Calculated properties

DFT (r2SCAN) gives Pd15S2 in R-3 a magnetization M of 0.00 μ_B/atom.
DFT (r2SCAN) predicts that TiNbIr3 in I4mm has a magnetization M of 0.00 μ_B/atom.
r²SCANh predicts that Nb18O19 in P4/mmm has a magnetization M of 0.01 μ_B/atom.
r²SCAN+rVV10 gives RaZn3O4 in P2/c a magnetization M of 0.00 μ_B/atom.